{"formula": "cubic V3Co20B6", "sg": "Fm-3m", "xc": "r2SCAN", "Vzz at the B nucleus [×10²¹ V/m²]": 0.34, "EFG asymmetry parameter η at the B site": 0.00, "magnitude of the B quadrupole coupling constant [MHz]": 0.335, "B NQR frequency ν_NQR (highest line) [MHz]": 0.167}
{"formula": "tetragonal LaMgPd2Ga", "sg": "I-4m2", "xc": "r2SCAN", "Vzz at the La nucleus [×10²¹ V/m²]": 8.74, "EFG asymmetry parameter η at the La site": 0.00, "magnitude of the La quadrupole coupling constant [MHz]": 43.5, "La NQR frequency ν_NQR (highest line) [MHz]": 9.33, "Vzz at the Mg nucleus [×10²¹ V/m²]": 0.07, "EFG asymmetry parameter η at the Mg site": 0.00}
{"formula": "monoclinic NiV2O6", "sg": "C2/c", "xc": "r2SCAN+U", "Vzz at the Ni nucleus [×10²¹ V/m²]": 2.34, "EFG asymmetry parameter η at the Ni site": 0.04, "magnitude of the Ni quadrupole coupling constant [MHz]": 9.15, "Ni NQR frequency ν_NQR (highest line) [MHz]": 4.57, "Vzz at the V nucleus [×10²¹ V/m²]": -4.28, "EFG asymmetry parameter η at the V site": 0.25}
{"formula": "hexagonal RhZnIn", "sg": "P-62m", "xc": "r2SCAN", "Vzz at the Zn nucleus [×10²¹ V/m²]": -4.03, "EFG asymmetry parameter η at the Zn site": 0.08, "magnitude of the Zn quadrupole coupling constant [MHz]": 11.9, "Zn NQR frequency ν_NQR (highest line) [MHz]": 3.57, "Vzz at the In nucleus [×10²¹ V/m²]": 5.95, "EFG asymmetry parameter η at the In site": 0.54}
{"formula": "tetragonal Y2AuSi2", "sg": "P4/mbm", "xc": "r2SCAN", "Vzz at the Y nucleus [×10²¹ V/m²]": -4.55, "EFG asymmetry parameter η at the Y site": 0.84, "Vzz at the Si nucleus [×10²¹ V/m²]": -4.20, "EFG asymmetry parameter η at the Si site": 0.47}
{"formula": "monoclinic Sr2GeTe4", "sg": "P2_1/m", "xc": "r2SCAN+rVV10", "Vzz at the Ge nucleus [×10²¹ V/m²]": 1.98, "EFG asymmetry parameter η at the Ge site": 0.85, "magnitude of the Ge quadrupole coupling constant [MHz]": 9.41, "Ge NQR frequency ν_NQR (highest line) [MHz]": 1.47}
{"formula": "trigonal KPt(PO4)2", "sg": "P-3", "xc": "r2SCAN", "Vzz at the K nucleus [×10²¹ V/m²]": 2.43, "EFG asymmetry parameter η at the K site": 0.00, "magnitude of the K quadrupole coupling constant [MHz]": 3.54, "K NQR frequency ν_NQR (highest line) [MHz]": 1.77, "Vzz at the P nucleus [×10²¹ V/m²]": -4.57, "EFG asymmetry parameter η at the P site": 0.00}
{"formula": "tetragonal TaNb2Ru", "sg": "P4/mmm", "xc": "r2SCAN", "Vzz at the Ta nucleus [×10²¹ V/m²]": 20.9, "EFG asymmetry parameter η at the Ta site": 0.00, "magnitude of the Ta quadrupole coupling constant [MHz]": 1604, "Ta NQR frequency ν_NQR (highest line) [MHz]": 344, "Vzz at the Nb nucleus [×10²¹ V/m²]": 0.36, "EFG asymmetry parameter η at the Nb site": 0.00}